DFT results

crystal & space group & system & functional & remark & result \\
\hline
1T-HfS2 & P-3m1 & barium-for-hafnium substitution (Ba_Hf) & DD-RSH-CAM & a lower state may be missing & (0/2−) transition level above the valence band 1.53 eV; (0/2−) transition level below the conduction band 0.54 eV \\
monoclinic ZrO2 & P21/c & titanium–carbon complex (Ti_Zr–C_O), charge +2, on the O site with 3 Zr at 2.05 to 2.16 Å, atom: Ti with 6 O at 1.95 to 2.34 Å and 1 C at 1.98 Å, part of the defect & PBEsol ΔSCF on r2SCAN geometries & such values missed their lab check, which had only other elements & ΔE_B(Ti 2p) relative to Ti_Zr (q = 0) -0.93 eV \\
clean Ge(001)-2×1 & - & reaction H2Se(g) → SeH* + H* (dissociative adsorption) at the two atoms of one dimer (bare Ge and bare Ge), 2.56 nm² cell & r2SCAN+rVV10 & - & Se-Ge bond length of the newly formed bond in the product 2.38 Å; H-Ge bond length of the newly formed bond in the product 1.54 Å \\
amorphous oxide with a metal composition of In:Ga:Zn = 10:1:1 & - & Ga atom (with a share of the trapped electrons; neighbours O at 1.89, 1.89 and 1.95 Å; nearest metal In at 2.88 Å; 1.5 Å from the defect) at an O vacancy (charge 0; the missing O was bonded to 3 In and 1 Ga; nearest metals Ga at 1.5 Å, In at 2.2 Å, In at 2.2 Å, In at 2.8 Å and In at 3.6 Å) & LAK ΔSCF on r2SCAN geometries & not checked against measurements; a learned potential made the glass; the structure isn't a minimum in HSE06; includes a lasting rearrangement of the glass & E_B(Ga 2p) − ⟨E_B(Ga 2p, defect-free film)⟩ -0.48 eV \\
NiCl* dissociation to Ni* and Cl* on the Al-terminated NiAl(100) surface & - & - & r2SCAN+rVV10//rev-vdW-DF2 & the same calculation in rev-vdW-DF2 missed its lab check & energy barrier for the surface reaction from the adsorbed initial state 0.41 eV \\
bare Re(0001) substrate & - & ordered monolayer of the phosphonic acid C4H11O3P (R-PO(OH)2 → RPO3H* + ½ H2, R = butyl), molecular coverage 3.81 nm⁻², 1 per periodic cell & rev-vdW-DF2 & not checked against measurements & grafting energy per molecule from the vapour onto the ungrafted surface (favourable when negative) -2.51 eV; ΔE_rxn per unit area (vs uncoated surface + gas, negative if exothermic) -9.6 eV/nm²; bare-substrate work function 5.29 eV \\
SiH3Br* → SiH2Br* + H* on the Mo/Si-terminated (110) surface of tetragonal MoSi2 & - & - & r2SCAN+rVV10//rev-vdW-DF2 & the same calculation in rev-vdW-DF2 missed its lab check; it probably has a faster way to split; the saddle is mainly another motion than the bond's breaking; further bonds break past the saddle & energy barrier for the surface reaction from the adsorbed initial state 0.59 eV; transition-state energy relative to the gas-phase reactant -1.22 eV \\
amorphous ternary oxide containing indium and zinc in a mole ratio of 2 to 1 & - & O atom (bonded to 3 In and 1 Zn at 2.06 to 2.37 Å), pristine, quenched model 6 & LAK on r2SCAN geometries & such values missed their lab check; a learned potential made the glass & ¹⁷O quadrupolar coupling constant C_Q 2.22 MHz \\
In3AlAs4 & P-43m & Pt on Al's site, an ordered alloy, with the pure elements as reservoirs & HSE & a lower state may be missing; a hybrid suits this metal reservoir poorly; not checked against measurements & defect formation energy at mid-gap 2.31 eV; most stable charge state with the Fermi level at midgap 0.00 e; ΔE_f(q = +1) with the Fermi energy at the VBM 1.96 eV; ΔE_f(q = 0) with the Fermi energy at the VBM 2.31 eV \\
amorphous In-Ga-Zn oxide (In:Ga:Zn = 4:1:1) & - & O atom (neighbours Zn at 1.93 Å (which has 4 O), In at 2.11 Å (6 O), In at 2.15 Å (5 O), In at 2.53 Å (4 O); 3.1 Å from the defect) at an O vacancy (charge 0; the missing O was bonded to 4 In; nearest metals In at 1.8 Å, In at 2.1 Å, In at 2.2 Å, In at 2.8 Å and In at 3.5 Å) & r2SCAN with half a core hole & such values missed their lab check; a learned potential made the glass; includes a lasting rearrangement of the glass & O K-edge absorption onset shift relative to the same atom without the defect -1.04 eV; E_centroid(with defect) − E_centroid(without defect) for the same atom's O K-edge absorption -0.31 eV \\
amorphous oxide with a metal composition of In:Ga:Zn = 2:1:3 & - & O atom (neighbours Zn at 1.94 Å (which has 4 O), Ga at 1.99 Å (5 O), Zn at 2.16 Å (5 O), In at 2.27 Å (6 O)), pristine, quenched model 6 & HSE06 ΔSCF on r2SCAN geometries & not checked against measurements; a learned potential made the glass & E_B(O 1s) − ⟨E_B(O 1s, defect-free film)⟩ -0.66 eV \\
amorphous Al2O3 on amorphous InGa3Zn2O8 & - & O atom (bonded to 1 H at 0.97 Å, 1 Al at 1.81 Å, 1 Ga at 2.13 Å and 1 Zn at 2.22 Å; bonded to the added H; 0.3 Å into the amorphous InGa3Zn2O8 from the interface) at interstitial H (charge +1; 0.9 Å into the amorphous InGa3Zn2O8 from the interface) in a stack & r2SCAN ΔSCF on HSE06 geometries & atoms' shifts narrowly missed their lab check; one small model of the interface & O 1s chemical shift from the average binding energy in the bulk-like region of the amorphous InGa3Zn2O8 in the absence of the defect 1.97 eV \\
reaction H2* → 2 H* on Si-terminated PtSi(011) (axes b < a < c) precovered with 6.3 Cl per nm² & - & 1.58 nm² surface supercell & harmonic transition-state theory on r2SCAN+rVV10//rev-vdW-DF2 & the same calculation in rev-vdW-DF2 missed its lab check on clean surfaces' barriers; the surface itself rearranges & base-10 logarithm of the forward reaction rate constant in s⁻¹ at 200 °C 3.8; base-10 logarithm of the forward reaction rate constant in s⁻¹ at 300 °C 4.7; base-10 logarithm of the forward reaction rate constant in s⁻¹ at 400 °C 5.3; 300 °C reverse rate constant per site at unit coverages, log10(k/s⁻¹) 7.1; log10 of the reactive sticking probability at 300 °C, assuming no blocking by the layer -6.6 \\
bilayer of GaSe-type GaInS2 (S-In-Ga-S from the bottom) on GaSe-type GaInS2 (S-Ga-In-S from the bottom) sliding from AbbA BccB to AbbA CaaC stacking & - & stacking written from the bottom layer up, anion sites capitalized & rev-vdW-DF2 & not checked against measurements & a (fixed at the monolayer value) 3.734 Å; change in the electrostatic potential rise from the vacuum below to the vacuum above 7.6 mV; switchable 2D polarization (half the absolute change in out-of-plane dipole moment per unit area) 0.034 pC/m; peak shear stress between the layers 292 MPa; 2D elastic tensor component C11 of one layer 68.9 N/m; 2D elastic tensor component C12 of one layer 17.7 N/m \\
hydroxylated monoclinic HfO2(-111) surface (2.3 terminal OH/nm², 2.3 bridging OH/nm²) & - & Si atom (bonded to 2 Cl, and to O of the surface) of intact adsorbed SiCl2, surface coverage 0.76 nm⁻² & r2SCAN on r2SCAN+rVV10 geometries & at best metastable, as a reacted form is lower & Si Bader charge (ground state) 1.53 e; net Bader charge of the core-ionized silicon atom, core-hole charge included 1.55 e; increase in the adsorbate's Bader electron population with the core hole (an overestimate of the charge transfer) 0.31 \\
gas-phase dissociative ionization e⁻ + ZrCl3(dmae) → ZrCl3⁺ + dmae + 2 e⁻ & - & dmae: 2-dimethylaminoethoxo & PBE0-D3(BJ)//ωB97X-D3(BJ) & not checked against measurements & minimum energy thermochemically required for the reaction at 0 K 13.14 eV \\
amorphous ternary oxide containing gallium and zinc in a mole ratio of 1 to 5 & - & O atom (neighbours Ga at 1.89 Å (which has 4 O), Zn at 2.00 Å (4 O), Zn at 2.03 Å (4 O), Zn at 2.11 Å (5 O)), pristine, quenched model 3 & r²SCAN & not checked against measurements; a learned potential made the glass & initial-state O 1s core-level binding energy shift relative to the O average in the defect-free film 0.66 eV \\
substitutionally doped 2H-MoSe2 (P63/mmc, F on Se, site fraction 6.25%, N_F = 2.0×10²¹ cm⁻³) & - & no SOC, bulk layered, periodic neutral dopants at the undoped r2SCAN+rVV10 lattice constants, m site & TASK on r2SCAN+rVV10 geometries & not checked against measurements; another form is close in energy, and other methods may prefer it & energy shift of the top of the valence band on doping, with the cores of the host atoms lined up -0.036 eV; spectral weight retained by the valence band edge 94 %; F contribution to the valence band maximum 0.6 %; VBM spin splitting (minority − majority) 0.068 eV; CBM shift upon doping, with host-core alignment 0.039 eV; retained spectral weight at the conduction band minimum (CBM) 69 % \\
the reaction Ru(chd)(CO)3* → Ru(chd)(CO)2* + CO* on Ru/Si-terminated CsCl-type RuSi(110) & - & chd: 1,3-cyclohexadiene & RPBE//rev-vdW-DF2 & the reactant is unbound in this method, so this means little & energy barrier for the surface reaction from the adsorbed initial state 0.40 eV \\
SrTiO3 (amorphous) & - & reaction Sr-O + HF → Sr-F + H-O of one molecule with one Sr-O bond, attack at Sr in 7-fold O coordination, breaking a typical 2.59 Å bond to O, which has 1 Ti and 3 Sr nearest neighbors and bond angles of 106°, 110° and 118° with that bond & PBE0-D3(BJ) on r2SCAN+rVV10 geometries & a learned potential made the glass & theoretical E_LUMO − E_HOMO at Γ for the starting cell without the molecule 5.50 eV \\
gaseous Hf(vinyl)(NMe2)3⁻ & - & doublet, anion of: tris(dimethylamido)(vinyl)hafnium & ωB97X-D3(BJ) & the ion is at best metastable & Hirshfeld partial charge on hafnium 0.61 e; Hirshfeld charge on the vinyl group -0.64 e; minimum Hirshfeld charge of any NMe2 ligand -0.34 e; maximum Hirshfeld charge among the dimethylamido ligands -0.31 e; Hirshfeld N_α − N_β for the Hf atom 0.37; sum of Hirshfeld atomic spin populations over the vinyl ligand 0.55 \\
homogeneous gas-phase protolytic reaction between SiH2I2 and PH3 producing PH2SiH2I and HI & - & - & r2SCAN-D4//ωB97X-D3(BJ) & the same calculation in ωB97M-V missed its lab check on activation energies & ΔH‡(298 K) relative to separated reactants on the singlet surface 81.9 kJ mol⁻¹ \\
aqueous Zr–N bond cleavage by H2O in ZrF3-NH2 (oxidized Zr nitride surface cluster) & - & 3 extra explicit H2O, pure water, hydrolysis reaction & ωB97M-V/SMD//B3LYP-D4 & this method missed its lab check; the change with temperature is unreliable; the metal has fewer neighbors than in many solids, so may react far more easily than its film; the metal may hold too few waters; ωB97M-V's barriers on metals are below measured ones & Gibbs energy of activation at 80 °C taken as the largest increase from the reactants or any preceding minimum 47.0 kJ mol⁻¹; log10 of the reaction rate per bond in 1/s from the Eyring equation for pure water at 80 °C 5.9; Gibbs energy of activation at 160 °C taken as the largest increase from the reactants or any preceding minimum 48.7 kJ mol⁻¹; log10 of the reaction rate per bond in 1/s from the Eyring equation for pure water at 160 °C 7.1 \\
zinc-blende GaAs & F-43m & Zr on Ga's site, charge 0, spin 1/2, about D2 symmetry, nucleus: As with 4 Ga at 2.44 to 2.46 Å, 6.2 Å from the atom with the most spin, mean of 4 alike & r2SCAN on HSE06 geometries & another electronic state than HSE06's & ⁷⁵As NQCC -3.28 MHz; spin-up minus spin-down electron count in the atom's Voronoi cell -0.001 electrons \\
distorted, bare (100) slab of cubic TaN & - & surface Ta atom (bonded to 5 N, and to C of the adsorbate; 0.6 Å below the adsorbate-free surface's top heavy atom) beside intact adsorbed Pt(MeCp)Me3, surface coverage 0.65 nm⁻² & PBEsol ΔSCF on r2SCAN+rVV10 geometries & its lab check passed, but had no case like this; the thin slab distorts; the surface is metastable, as it has a lower form; partly dissociated, with a bond stretched by over 18%; the slab is probably too thin, so it may be 0.4 eV off & Ta 4f7/2 BE shift from the substrate signal -0.11 eV \\
α-quartz SiO2(10-10) surface with 7.6 vicinal Si-OH groups per nm² & - & etch step (*O)Si(OH)3 + H2O(g) + H2O(g) → *OH + H2O(g) + Si(OH)4(g) (H2O breaking the last Si-O back bond, with a second H2O as the proton's relay; once the site has reacted with 2 H2O), 1.31 nm² supercell & HSE06-D3(BJ)//r2SCAN+rVV10 & not checked against measurements; a better way to the gas may need less; other bonds change too & combined desorption energy of the two volatile products 1.80 eV \\
the aqueous conversion of [V(C3H2O4)(H2O)4]⁺ (octahedral, triplet, ligand bound by 2 carboxyl O) to [V(C3H3O4)(OH)(H2O)4]⁺ (octahedral, triplet, ligand bound by 1 carboxyl O, protonated at carboxyl O) & - & balanced by liquid water; ligand, in any protonation state: malonate & ωB97M-V/SMD//B3LYP-D4 with no outer waters & not checked against measurements & ΔG° at 25 °C 16.0 kJ mol⁻¹ \\
beta-Ga2O3 & - & vacancy–calcium complex (V_O–Ca_Ga), 3 Ga around the O site (mean 1.91 Å) and 6 O around the Ga site (mean 2.00 Å), M = 0 μ_B for charge +1, 1 μ_B for charge 0 & r2SCAN + one-dimensional multiphonon theory with HSE06 coupling & one charge is never the lowest (negative U); one vibration describes it poorly; from an extrapolated curve; other routes probably dominate; such values missed their lab check badly, and real capture can be far faster & electron capture cross section by direct multiphonon emission at room temperature for the defect in charge state +1 3.9e-21 cm² \\
AlN(10-10) with one NH2 on each surface Al atom and one H on each surface N atom & - & O atom (bonded to Mo; accepting an H bond from N; one of 2 alike) of intact adsorbed MoO2Cl2, surface coverage 1.08 nm⁻² & r2SCAN on r2SCAN+rVV10 geometries & less sure, as electrons probably drifted into a level that the hole pulls down & net Bader charge of the core-ionized oxygen atom, core-hole charge included -0.60 e; increase in the adsorbate's Bader electron population with the core hole (an overestimate of the charge transfer) 0.24 \\
amorphous In-Ga-Zn oxide (In:Ga:Zn = 1:4:1) & - & O atom (bonded to 2 Ga and 1 Zn; 3.54 Å from the defect) at interstitial H (charge -1; as H on metal; nearest metals In at 1.9 Å, Ga at 1.9 Å, Zn at 2.6 Å, Ga at 2.8 Å and Zn at 3.1 Å) & r²SCAN & not checked against measurements; a learned potential made the glass; usually not the lowest form at this charge; includes a lasting rearrangement of the glass; without the cell's charged background, about 0.2 eV higher per unit of positive charge; with the core hole its sign may differ & initial-state O 1s core-level binding energy shift relative to the O average in the defect-free film 0.09 eV; defect-induced initial-state shift in the O 1s binding energy of the same atom -0.01 eV \\
gas-phase dissociative electron attachment e⁻ + Fe(iPr-amd)2 → Fe(iPr-amd)⁻ + iPr-amd & - & iPr-amd: N,N'-diisopropylacetamidinato & PBE0-D3(BJ)//ωB97X-D3(BJ) & not checked against measurements & minimum energy thermochemically required for the reaction at 0 K 3.83 eV \\
amorphous In-Ga-Zn oxide (In:Ga:Zn = 5:1:3) & - & O atom (of those within 4 Å) whose 1s level changes most at an O vacancy holding two H (charge 0) & r2SCAN ΔSCF & not checked against measurements; a learned potential made the glass; some sites include a lasting rearrangement of the glass & O 1s core-level shift (CLS) averaged over 6 sites and referenced to the mean O binding energy in the defect-free film -0.16 eV; lowest of 6 site-resolved oxygen 1s binding-energy shifts, with the oxygen mean in the defect-free film taken as zero -0.93 eV; O 1s core-level binding energy shift relative to the O average in the defect-free film (maximum over 6 sites) 0.38 eV; site-to-site variation (1σ) in the O 1s core-level shift across 6 sites 0.55 eV \\